Computed values

PBEsol on r²SCAN+rVV10 geometries predicts that a free-standing (112) slab of tetragonal (P42/nmc) HfO2 with 8 cation layers (indexed on a 3.6 × 3.6 × 5.2 Å cell, with 1 HF taken up on each face per 36 Å² cell) (remark: not checked against measurements; it may have no barrier to the lower form; sensitive to the arrangement of H; only metastable) has a magnitude of the difference between its faces' vacuum levels of 0.00 eV.